According to r²SCAN with spin–orbit coupling, Sr<sub>2</sub>CuZn<sub>2</sub>P<sub>3</sub> [P6<sub>3</sub>/mmc] (remark: The undoped crystal's own electrons and holes change the coefficient by 10 μV/K or more up to 10¹⁹ per cm³ at 600 K and up to 10²⁰ at 900 K, and the second set's often at heavier doping and lower temperature too. Those values hang on the gap, and on giving electrons and holes the same relaxation time. r2SCAN usually makes a gap too narrow. HSE06 gives these bands a gap of 0.81 eV) has an intrinsic S at 600 K of 42 μV/K and an intrinsic S at 900 K of 22 μV/K. According to HSE06 with spin–orbit coupling, ordered GeTe<sub>0.8</sub>Se<sub>0.2</sub> [C2/m] has an intrinsic S at 900 K of 88 μV/K. At the r²SCAN with spin–orbit coupling level, Cu<sub>3</sub>Ta<sub>7</sub>O<sub>19</sub> [P6<sub>3</sub>/m] (remark: The undoped crystal's own electrons and holes change the coefficient by 10 μV/K or more up to 10¹⁸ per cm³ at 900 K, and the second set's often at heavier doping and lower temperature too. Those values hang on the gap, and on giving electrons and holes the same relaxation time. r2SCAN usually makes a gap too narrow. In the DFT code and without spin-orbit coupling, HSE06 gives these bands a gap of 2.45 eV) shows an intrinsic S at 600 K of -914 μV/K. According to HSE06 with spin–orbit coupling, ordered WSe<sub>1.5</sub>S<sub>0.5</sub> [P-6m2] has an intrinsic S at 600 K of -148 μV/K and an intrinsic S at 900 K of -104 μV/K. According to HSE06 with spin–orbit coupling, Y6Ge3S14 [P3] has an intrinsic S at 900 K of -857 μV/K. According to r²SCAN with spin–orbit coupling, Bi<sub>5</sub>Nb<sub>3</sub>O<sub>15</sub> [Pnc2] (remark: The holes are so heavy that they may hop rather than move in bands, which the calculation assumes) has a S<sub>a</sub> (undoped, 900 K) of 1031 μV/K and a Seebeck coefficient along c at zero doping and T = 900 K of -895 μV/K. At the r²SCAN with spin–orbit coupling level, alpha-ZrI2 [P21/m] (remark: The undoped crystal's own electrons and holes change the coefficient by 10 μV/K or more up to 10¹⁸ per cm³ at 300 K, up to 10²⁰ at 600 K and up to 10²⁰ at 900 K, and the second set's often at heavier doping and lower temperature too. Those values, of which some even have their sign reversed, hang on the gap, and on giving electrons and holes the same relaxation time. r2SCAN usually makes a gap too narrow) shows an intrinsic S at 300 K of -1 μV/K. At the HSE06 with spin–orbit coupling level, YAl<sub>3</sub>C<sub>3</sub> [P6<sub>3</sub>/mmc] shows an intrinsic S at 300 K of -99 μV/K. According to HSE06 with spin–orbit coupling, KSnSb [P6<sub>3</sub>mc] has an intrinsic S at 300 K of -126 μV/K. At the r²SCAN with spin–orbit coupling level, GeSi<sub>2</sub>S<sub>6</sub> [C2/c] shows an intrinsic S(900 K) along the σ<sub>max</sub> axis of -562 μV/K, a S (undoped, second-best conducting axis, 900 K) of 213 μV/K and a thermopower S at 900 K (undoped, direction of third-highest electrical conductivity) of -651 μV/K. At the r²SCAN with spin–orbit coupling level, TiGeO<sub>4</sub> [P2<sub>1</sub>/c] shows a S (undoped, second-best conducting axis, 900 K) of 387 μV/K and a thermopower S at 900 K (undoped, direction of third-highest electrical conductivity) of 442 μV/K. According to HSE06 with spin–orbit coupling, Sn5TeSe4 [C2/m] has an intrinsic S at 900 K of 1 μV/K. At the r²SCAN with spin–orbit coupling level, Ba<sub>2</sub>SrGa<sub>2</sub>As<sub>4</sub> [C2/m] (remark: The undoped crystal's own electrons and holes change the coefficient by 10 μV/K or more up to 10¹⁸ per cm³ at 300 K, up to 10¹⁹ at 600 K and up to 10²⁰ at 900 K, and the second set's often at heavier doping and lower temperature too. Those values hang on the gap, and on giving electrons and holes the same relaxation time. r2SCAN usually makes a gap too narrow. HSE06 gives these bands a gap of 0.44 eV) shows a thermopower S at 300 K (undoped, direction of third-highest electrical conductivity) of 104 μV/K and a thermopower S at 600 K (undoped, direction of third-highest electrical conductivity) of 61 μV/K. According to r²SCAN with spin–orbit coupling, 4H-SnSe<sub>2</sub> (remark: The undoped crystal's own electrons and holes change the coefficient by 10 μV/K or more up to 10¹⁸ per cm³ at 600 K and up to 10¹⁹ at 900 K, and the second set's often at heavier doping and lower temperature too. Those values, of which some even have their sign reversed, hang on the gap, and on giving electrons and holes the same relaxation time. r2SCAN usually makes a gap too narrow. HSE06 gives these bands a gap of 1.03 eV) has a Seebeck coefficient along c at zero doping and T = 900 K of -188 μV/K. At the r²SCAN with spin–orbit coupling level, Hf<sub>2</sub>TlC [P6<sub>3</sub>/mmc] (remark: The undoped crystal's own electrons and holes change the coefficient by 10 μV/K or more up to 10²¹ per cm³ at 300 K, up to 10²¹ at 600 K and up to 10²¹ at 900 K, and the second set's often at heavier doping and lower temperature too. Those values hang on the overlap, and on giving electrons and holes the same relaxation time. r2SCAN can close a real gap. HSE06 gives these bands no gap) shows a Seebeck coefficient along c at zero doping and T = 600 K of -2 μV/K. At the r²SCAN with spin–orbit coupling level, AgCuTiTe<sub>3</sub> [C2/m] (remark: The undoped crystal's own electrons and holes change the coefficient by 10 μV/K or more up to 10¹⁹ per cm³ at 300 K, up to 10²⁰ at 600 K and up to 10²⁰ at 900 K, and the second set's often at heavier doping and lower temperature too. Those values hang on the gap, and on giving electrons and holes the same relaxation time. r2SCAN usually makes a gap too narrow. HSE06 gives these bands a gap of 0.46 eV) shows an intrinsic S(300 K) along the σ<sub>max</sub> axis of 17 μV/K and an intrinsic S(600 K) along the σ<sub>max</sub> axis of 2 μV/K. According to r²SCAN with spin–orbit coupling, Ba<sub>6</sub>Ge<sub>2</sub>NF [P2<sub>1</sub>/c] (remark: The undoped crystal's own electrons and holes change the coefficient by 10 μV/K or more up to 10¹⁸ per cm³ at 600 K and up to 10¹⁹ at 900 K, and the second set's often at heavier doping and lower temperature too. Those values hang on the gap, and on giving electrons and holes the same relaxation time. r2SCAN usually makes a gap too narrow) has an intrinsic S at 900 K of -18 μV/K. At the r²SCAN with spin–orbit coupling level, Na<sub>2</sub>OsO<sub>4</sub> [P-62m] (remark: The undoped crystal's own electrons and holes change the coefficient by 10 μV/K or more up to 10¹⁹ per cm³ at 600 K and up to 10²⁰ at 900 K, and the second set's often at heavier doping and lower temperature too. Those values hang on the gap, and on giving electrons and holes the same relaxation time. r2SCAN usually makes a gap too narrow. HSE06 gives these bands a gap of 1.79 eV) shows a S<sub>a</sub> (undoped, 600 K) of 42 μV/K and a S<sub>a</sub> (undoped, 900 K) of -31 μV/K. According to HSE06 with spin–orbit coupling, In<sub>2</sub>GeS<sub>4</sub> [Pnma] has a S<sub>a</sub> (undoped, 600 K) of -1048 μV/K, a Seebeck coefficient S<sub>b</sub> of the undoped material at 600 K of -363 μV/K and a Seebeck coefficient along c at zero doping and T = 600 K of -784 μV/K. At the HSE06 with spin–orbit coupling level, ordered W<sub>0.5</sub>Mo<sub>0.5</sub>S<sub>2</sub> [P-6m2] shows an intrinsic S at 600 K of -92 μV/K and an intrinsic S at 900 K of -67 μV/K. According to r²SCAN with spin–orbit coupling, ordered GeTe<sub>0.5</sub>S<sub>0.5</sub> [P2<sub>1</sub>/m] (remark: The undoped crystal's own electrons and holes change the coefficient by 10 μV/K or more up to 10¹⁸ per cm³ at 600 K and up to 10¹⁹ at 900 K, and the second set's often at heavier doping and lower temperature too. Those values hang on the gap, and on giving electrons and holes the same relaxation time. r2SCAN usually makes a gap too narrow. HSE06 gives these bands a gap of 0.83 eV) has an intrinsic S(300 K) along the σ<sub>max</sub> axis of 109 μV/K. At the r²SCAN with spin–orbit coupling level, Sb2Te3 [C2/m] (remark: The undoped crystal's own electrons and holes change the coefficient by 10 μV/K or more up to 10¹⁹ per cm³ at 600 K and up to 10²⁰ at 900 K, and the second set's often at heavier doping and lower temperature too. Those values, of which some even have their sign reversed, hang on the gap, and on giving electrons and holes the same relaxation time. r2SCAN usually makes a gap too narrow. HSE06 gives these bands a gap of 0.38 eV) shows a thermopower S at 900 K (undoped, direction of third-highest electrical conductivity) of -11 μV/K. At the HSE06 with spin–orbit coupling level, CaPo [Fm-3m] shows an intrinsic S at 600 K of -59 μV/K. At the r²SCAN with spin–orbit coupling level, GaRhS<sub>3</sub> [Pnma] shows a Seebeck coefficient S<sub>b</sub> of the undoped material at 900 K of 27 μV/K.